Simulation summary

the gas-phase silylation Ir(acac)(CO)2 + SiH2Cl2 → Ir(SiHCl2)(CO)2 + Hacac (Hacac: acetylacetone (enol), acac: acetylacetonate) was studied in transition-state theory with Eckart tunneling on ωB97M-V//ωB97X-D3(BJ) (remark: not checked against measurements), where its log10(k∞/cm³ molecule⁻¹ s⁻¹) at 100 °C equals -26.5, its log10(k∞/cm³ molecule⁻¹ s⁻¹) at 200 °C equals -24.0, its log10(k∞/cm³ molecule⁻¹ s⁻¹) at 300 °C equals -22.2 and its log10(k∞/cm³ molecule⁻¹ s⁻¹) at 400 °C equals -21.0. A Ga atom (neighbours O at 1.78, 1.86 and 1.90 Å; H at 1.60 Å; nearest metal Zn at 3.02 Å; 1.6 Å from the defect) at an O vacancy holding one H (charge +1; as H on metal; the missing O was bonded to 2 In and 2 Ga; nearest metals Ga at 1.9 Å, In at 2.2 Å, Ga at 2.6 Å, In at 2.8 Å and In at 3.5 Å) in amorphous InGaZnO4 (cooled at 270 K/ps) was studied in LAK on r2SCAN geometries (remark: such values missed their lab check; a learned potential made the glass), where its nuclear quadrupole coupling constant C_Q of ⁷¹Ga equals -25.1 MHz and its asymmetry ηQ of the quadrupole coupling tensor equals 0.54. Within RPBE-D3//r2SCAN+rVV10, AsH₃ on fully dehydroxylated α-quartz SiO₂(0001), closed by siloxane bridges (intact molecule, surface coverage 0.70 nm^-2) (remark: not checked against measurements) is found to have an Ead (negative values indicate attraction to the surface) of -0.22 eV. Within r2SCAN+rVV10, a Cl atom (bonded to S; one of 2 alike) of gaseous thionyl chloride (SOCl2) (gas phase, single molecule) is found to have a d_Cl-S of 2.09 Å. Selenium replacing carbon (Se_C) in 3C-carborundum (space group F4̄3m) (+2 charge state, 1 × 10²⁰ defects per cm³, excluding phonon scattering by free carriers) was studied in PBEsol (partly with r2SCAN force constants) + T-matrix and Boltzmann transport (remark: the same calculation in r2SCAN missed its lab check on dopants that give free carriers; the defect's scattering is probably a little low; may not be converged in the phonon mesh), where its κ_lat(200 K) equals 270 W/(m·K), its κ_lat(400 K) equals 151 W/(m·K) and its κ_lat(600 K) equals 108 W/(m·K). A free-standing (001) slab, 0.53 nm thick, of TiSi₂ (titanium disilicide) (space group Cmcm) (3-layer slab) was studied in r2SCAN, where its Fermi-level DOS per atom equals 0.424 states/(eV atom). Titanium in an interstitial position (Tiᵢ) in wurtzite gallium mononitride (charge +3, spin 1/2, about Cs symmetry, nucleus: Ti with 6 N at 1.83 to 2.68 Å and 5 Ga at 2.46 to 2.58 Å, part of the defect and with the most spin) was studied in HSE06 (remark: not checked against measurements), where its e²qQ/h of ⁴⁷Ti equals 24.9 MHz and its asymmetry of the EFG tensor equals 0.24. the Si–N bond-breaking reaction between NH₃ and Si(NHSiH₃)₂(OH)-NHSiH₃ (silicon nitride in the cluster approximation) under aqueous conditions (3 added explicit waters, c(etchant) = 1 mol/L, along the associative path) was studied in ωB97M-V/SMD//B3LYP-D4 (remark: this method missed its lab check), where its relative Gibbs energy of the pre-reactive complex (25 °C, separated reactants as zero) equals 24.9 kJ mol⁻¹, its ΔG‡(TS1) vs. separated reactants (Si–N formation, 25 °C) equals 89.4 kJ mol⁻¹, its free energy of the adduct intermediate relative to the isolated reactants at 25 °C equals 82.2 kJ mol⁻¹ and its ΔG(separated reactants → product complex) at 25 °C equals 27.5 kJ mol⁻¹. Substitutional rhenium (Re_C) in diamond (carbon) (lowest formation energy configuration for each q) was studied in HSE06, where its Fermi level above EV at which the stable charge state changes between 0 and -1, for a hydrostatic volume change of -1.5% equals 3.239 eV, its Fermi level above EV at which the stable charge state changes between 0 and -1, for a hydrostatic volume change of +1.5% equals 3.221 eV, its charge transition level ε(0/-1) relative to the VBM at -2% biaxial strain in the (001) plane, most favorable defect orientation equals 3.240 eV, its charge transition level ε(0/-1) relative to the VBM at +2% biaxial strain in the (001) plane, most favorable defect orientation equals 3.043 eV, its thermodynamic transition level (0/-1) relative to the valence band maximum, uniaxial stress along [110] giving -1% strain, energetically preferred orientation equals 3.217 eV and its thermodynamic transition level (0/-1) relative to the valence band maximum, uniaxial stress along [110] giving +1% strain, energetically preferred orientation equals 3.179 eV. Within rev-vdW-DF2, an adlayer of CH3O on Si-terminated PtSi(011) (axes b < a < c) (1.58 nm² cell) (remark: the surface itself rearranges; may be far too high, as forms that rebuild the surface were set aside) is found to have a work function at a coverage of 7.6 per nm² of 3.59 eV, a mean net charge per adsorbate from Bader analysis, coverage 7.6 per nm² of -0.81 e, a work function at a coverage of 10.1 per nm² of 3.66 eV, a mean net charge per adsorbate from Bader analysis, coverage 10.1 per nm² of -0.80 e, a work function at a coverage of 10.8 per nm² of 3.22 eV and a mean net charge per adsorbate from Bader analysis, coverage 10.8 per nm² of -0.81 e. Within optB88-vdW on rev-vdW-DF2 geometries, an ordered monolayer of the phosphonic acid C11H25O3P (R-PO(OH)2 → RPO3H* + ½ H2, R = undecyl) on Mo(110) (clean surface) (4.77 molecules/nm², 1 per cell) (remark: not checked against measurements) is found to have an energy of reaction per attached molecule starting from the unfunctionalised substrate and the gas (negative if downhill) of -4.16 eV. wurtzite AlN with Be on 6.25% of the cation sites and compensating vacancies on 2.08% of the N sites (stress-free, one quasi-random Al45Be3N47 cell) was studied in LDA (remark: not checked against measurements), where its a-axis lattice constant equals 3.085 Å and its c equals 4.920 Å.